First-principles data

[r²SCAN ΔSCF on r²SCAN+rVV10 geometries] hydroxylated wurtzite ZnO(0001) (5.6 bridging OH/nm²), surface Zn atom (bonded to 4 O; 1.3 Å below the adsorbate-free surface's top heavy atom; Zn-O 1.96 to 2.02 Å; one of 2 alike) beside the adsorbed product of the step O-H* + O-GaMe2* → (O)2GaMe* + CH4 (earlier: GaMe3 binds at O-H and loses Me as CH4), adsorbed at a surface density of 0.92 × 10¹⁴ per cm² (remark: its lab check passed, but had no case like this; the slab has an unscreened polarization field; the product may have lower forms): final-state (screening) part of the Zn 2p3/2 shift (relative to the substrate's own line) = 0.16 eV